Formula & Symmetry & Method & Enthalpy of formation [eV/atom] \\
\hline
BaCu$_2$(AsO$_4$)$_2$ & P$\bar{1}$, No. 2 & r2SCAN & -1.55 \\
L21 Ru$_2$CrAl & - & r2SCAN & -0.37 \\
Cu3InS4 & Pmn21 & r2SCAN & -0.46 \\
LaMoRuP$_2$ & I$\bar{4}$m2, No. 119 & r2SCAN & -0.96 \\
CeCuH$_4$ & Ama2, No. 40 & r2SCAN & -0.43 \\
YAg$_3$Sc$_2$Te$_6$ & C2/m, No. 12 & r2SCAN+rVV10 & -0.92 \\
PdAu$_2$Zn$_7$ & P3m1, No. 156 & r2SCAN & -0.16 \\
Ni$_2$RuInB & P4/mmm, No. 123 & r2SCAN & -0.20 \\
Y$_4$ZnSe$_3$ & I4/mmm, No. 139 & r2SCAN & -1.64 \\
V4Mo2Ge3C3 & C2/c & r2SCAN & -0.38 \\
CsKPtF6 & P-31c & r2SCAN & -2.35 \\
HfVBr$_6$ & P$\bar{3}$1m, No. 162 & r2SCAN+U+rVV10 & -1.42 \\
IrPdPt$_3$ & P$\bar{1}$, No. 2 & r2SCAN & 0.03 \\
NpP$_2$ClO$_8$ & C2/m, No. 12 & r2SCAN & -2.25 \\
Fe2Rh3 & C2/m & r2SCAN & -0.07 \\
CsGaSbH & P3m1, No. 156 & r2SCAN+rVV10 & -0.44 \\